DFT results

Crystal; Symmetry; Functional; Remark; E_form [eV atom⁻¹]
MoPt3S8; C2/m; r²SCAN+rVV10; -; -0.5
NbTi₃P₂; I4mm, No. 107; DFT-r2SCAN; -; -1.1
Pb₃GeO; Pm3̄m, No. 221; DFT-HSE06; doubtful: it includes the strain energy of another functional's geometry; -0.1
Zn3MgS4; Cmmm; DFT-HSE06; -; -0.9
SrGa₆; Pm3̄m, No. 221; LAK; doubtful: it includes the strain energy of another functional's geometry; 0.0
URhGa₅; P4/mmm, No. 123; DFT-PBEsol; -; -0.4
Co₂Pt₂Cu₃; I4mm, No. 107; r²SCAN+rVV10; doubtful: it includes the strain energy of another functional's geometry; 0.0
SnGeTe3; P21/c; r²SCAN+rVV10; -; -0.1
RuCo₄Al₅; Cmmm, No. 65; DFT (LDA); doubtful: it includes the strain energy of another functional's geometry; -0.7
Pt₃TiTeSe₇; Cm, No. 8; r²SCAN+D3(BJ); -; -0.6
HfZr₂MoN₄; C2, No. 5; MACE-MPA-0 (machine-learned potential); -; -1.4
Mg₅ZnSTe₅; P3m1, No. 156; DFT-r2SCAN; -; -1.0
VSn₄Te₁₀; P3̄m1, No. 164; rVV10; -; -0.1
ZrNbSe₂Te₂; P3m1, No. 156; DFT-HSE06; doubtful: it includes the strain energy of another functional's geometry; -1.0
Cd2Hg2Se3Te; R3m; PET-OMat-S (machine-learned potential); -; -0.4
HfMnCoPt; Pmmm, No. 47; DFT-PBEsol; -; -0.5